At the r2SCAN+rVV10 shifted to the HSE06 gap level, triclinic SrMo₂O₅(SeO₃)₂ in P1̄ shows an onset of direct absorption at 1 per μm of 3.85 eV, a calculated onset above band gap of 0.16 eV, an onset of direct absorption at 10 per μm of 4.31 eV, a direct absorption at 589 nm of 0.00 per μm and an efficiency of an ideal solar cell 0.5 μm thick by direct absorption of 0.2 %. According to r²SCAN, the 155Gd Mössbauer spectrum of Gd2CoGe2 in C2/m has a mean isomer shift against a source in SmPd3 of 0.44 mm/s. According to r²SCAN, tetragonal ordered BaIn₀.₅Ga₁.₅Sn₂ in P4̄m2 has a mean Bader basin volume (Ba) of 29.0 Å³, a mean Bader basin volume (In) of 27.5 Å³, a mean Bader basin volume (Ga) of 23.4 Å³ and a mean Bader basin volume (Sn) of 32.0 Å³. According to r²SCAN, rhombohedral V₂Rh₂C in R3̄m (remark: metallic, and in good metals electrons carry most of the heat) has a bulk over shear modulus of 2.01, a longitudinal sound speed of 6.79 km/s, a transverse sound speed of 3.71 km/s, a mean sound speed of 4.14 km/s, a Debye temperature of 541 K and a minimum lattice thermal conductivity of 1.5 W/(m K). At the r2SCAN+U+rVV10 level, tetragonal Cs₂MnCl₅ in I4mm shows an electron mass (in the ab plane) of 2.5 m_e. According to r²SCAN, orthorhombic CaLaGa₂ in Amm2 has a formation energy of -0.62 eV/atom. At the r2SCAN + SOC level, orthorhombic Rb₂NaGaAs₂ in Ibam shows a valence spin splitting of 0.00 meV, a valence spin splitting coefficient α of 0.00 eV Å, a conduction spin splitting of 0.00 meV and a conduction spin splitting coefficient α of 0.00 eV Å. At the r²SCAN level, tetragonal Sr₂Ir₃ZnSn₄ in P4̄m2 shows a density of 9.46 g/cm³.